[DFT (PBEsol)] CdSn3Se4 [P4/mmm], +1.5% shear strain between [100] and [001] (remark: without LO-TO splitting): top zone-centre optical mode = 147 cm-1
[DFT (PBEsol)] orthorhombic perovskite GaLaO3, +1.2% shear strain between [100] and [010]: total (electronic + ionic) dielectric constant = 27.1; vs expt.: unstrained GaLaO3 (orthorhombic, Pnma): static permittivity 25 (at 1 MHz)
[DFT (r2SCAN)] ordered Sn0.5Ge1.5C [P3m1], +1.6% biaxial strain in the (0001) plane: lattice parameter along the a axis = 3.667 angstrom, lattice constant c = 8.980 angstrom, mass density = 5.725 g/cc, average nearest-neighbor distance = 2.062 angstrom, minimum distance from Sn to its nearest neighbors = 2.240 angstrom, distance from Sn to its farthest first-shell neighbor = 2.240 angstrom
[DFT (PBEsol)] Ca3SnF2 [Cmcm], +0.8% biaxial strain in the (001) plane: E_strain = 0.688 meV atom⁻¹, mean in-plane stress (negative in compression) = 0.611 GPa
[DFT (PBEsol)] Al2BP3 [Imm2], +2.25% biaxial strain in the (001) plane, other dimensions held: calculated VBM–CBM gap = 0.76 eV
[r²SCAN+SOC] Au2CuSn [P4/mmm]: ΔH_f = 0.04 eV atom⁻¹
[PET-OMat-S (machine-learned potential)] Zr3HfCN3 [Pmm2]: bulk modulus B = 234 GPa
[DFT (r2SCAN)] ZnAgRbS2 [C2/c]: total (electronic + ionic) dielectric constant = 13.3